formula & space group & case & theory & remark & result & lab value \\
\hline
BaO4 & #10 & fixed CaO4 cell & rVV10 & without LO-TO splitting & maximum zone-center phonon frequency (no LO-TO splitting) 1325 cm-1 & - \\
RbScO2 & P4/nmm & at 3 GPa & LDA & doubtful: it includes the strain energy of another functional's geometry & enthalpy relative to the P63/mmc phase 95.39 meV per atom & - \\
VHfMoC3 & P-3m1 & - & PET-OMAD-S (machine-learned potential) & - & cell volume per atom 10.3 Å³/atom & - \\
Au4In7Pd & #215 & - & rSCAN & doubtful: the cell and its end members may not have kept one structure & mixing enthalpy with respect to Fm-3m AuIn2 and Fm-3m AuPd2 -42.43 meV per atom & - \\
LuHBrI & P63mc & - & rVV10 & - & formation enthalpy -1.50 eV atom⁻¹ & - \\
BeZnS2 & #31 & - & r2SCAN & - & conduction-band effective mass 0.40 mₑ & - \\
HfSSe & #156 & - & HSE06+D3(BJ) & - & cell volume per atom 22.5 Å³/atom & - \\
InGa3P2Sb2 & #38 & fixed InGa3P2As2 cell & TPSS & doubtful: the gap is so narrow that the bands may be crossed or inverted & calculated direct band gap 0.076 eV & - \\
CaLa2Zn & #123 & - & mBEEF & - & cell volume per atom 34.0 Å³/atom & - \\
PbSn2HgTe4 & P2/m & - & PBEsol & - & cell volume per atom 30.6 Å³/atom & - \\
Cd3Zn2SeS3Te & #8 & - & r2SCAN & - & formation enthalpy -0.77 eV atom⁻¹ & - \\
SnGe5Pb2 & #35 & - & LAK & - & DOS within ~0.2 eV of EF 0.078 states/eV per atom & - \\
Ta3V3Se4 & #38 & - & r2SCAN+rVV10 & - & V–neighbour distance averaged over the 10 closest atoms 2.788 Å & - \\
MgSnO3 (magnesium metastannate) & #63 & - & WC & - & calculated band-gap energy 2.04 eV & MgSnO3 (phase not stated): optical gap = 3.38 eV (film, direct allowed, spray-deposited from 1:1 Mg:Sn solution, annealed at 500 C, Tauc plot) \\
TiVSi & #129 & +1% uniaxial strain parallel to [100] & r2SCAN & - & cell length c 6.942 Å; mass density 4.894 g/cm3; mean nearest-neighbor separation 2.534 Å; shortest V–X distance (X in the first shell) 2.491 Å; distance from V to its farthest first-shell neighbor 2.537 Å; average transverse strain -0.541 % & - \\
Ti2Se3 & #167 & -0.5% biaxial strain parallel to (0001) & r2SCAN & - & relative change in the (0001) interplanar spacing 0.394 % & - \\
Mg3Zr2 & R-3m & +2% biaxial strain in the (0001) plane & HSE06 & - & frequency of the lowest Γ-point optical mode (negative values denote imaginary frequencies) 65.22 cm-1 & - \\
K2LuInO4 & P2/m & - & PBEsol & doubtful & hole effective mass (harmonic mean over directions) 1.542 mₑ & - \\
HfPtAgCu & #119 & fixed HfPtPdCu cell & HSE06 & - & DOS within ~0.2 eV of EF 0.275 states/eV per atom; mean carrier speed at the Fermi energy 4.470 10⁵ m/s & - \\
SrCu2GeSi & #107 & - & rev-vdW-DF2 & doubtful: it includes the strain energy of another functional's geometry & formation enthalpy -0.39 eV atom⁻¹ & - \\
KRbNaInF6 & #216 & - & PBEsol+D3(BJ)-ATM & - & frequency of the lowest Γ-point optical mode (negative values denote imaginary frequencies) -68.49 cm-1 & - \\
GeNbSi2C3Sn & #8 & - & r2SCAN & - & frequency of the lowest Γ-point optical mode (negative values denote imaginary frequencies) 125.3 cm-1 & - \\
Ba3ZrSn2O9 & #164 & - & PBEsol & doubtful: two programs disagree under PBEsol & Tr(κL)/3 at room temperature 4.746 W/m·K; phonon thermal conductivity perpendicular to the c-axis at room temperature 4.842 W/m·K; c-axis lattice thermal conductivity at room temperature 4.552 W/m·K; lattice thermal conductivity (κxx + κyy + κzz)/3 at room temperature with one isotope per element 4.771 W/m·K & - \\
KRb3Br3ClF4 & #38 & - & r2SCAN & - & mean high-frequency relative permittivity 2.622; directionally averaged long-wavelength refractive index 1.619 & - \\